DFT results

Crystal & Case & Functional & Remark & Result \\
\hline
GeSe$_{2}$ in non-crystalline form & reaction Ge-Se + NH3 → Ge-NH2 + H-Se of one molecule with one Ge-Se bond, after reaction at a typical 2.4 Å bond between the Ge under attack (4 Se neighbors) and the leaving Se (2 Ge neighbors, bond angle 101°) & r2SCAN+rVV10 & a learned potential made the glass & distance from the attacked Ge to the leaving Se 3.97 Å; distance from the attacked Ge to the molecule's N 1.85 Å; distance from the molecule's N to the transferred H 3.54 Å; distance from the leaving Se to the transferred H 1.49 Å \\
GeSe in non-crystalline form & reaction Ge-Se + HCl → Ge-Cl + H-Se of one molecule with one Ge-Se bond, at one typical 2.4 Å bond of the attacked GeSe4 unit, leaving Se shared by 2 Ge with a bond angle of 98°, transition-state values & r2SCAN+rVV10 & a learned potential made the glass; the highest of 2 saddles; a higher saddle may lie on the way & distance from the attacked Ge to the leaving Se 2.58 Å; distance from the attacked Ge to the molecule's Cl 2.75 Å; distance from the molecule's Cl to the transferred H 2.64 Å; distance from the leaving Se to the transferred H 1.49 Å \\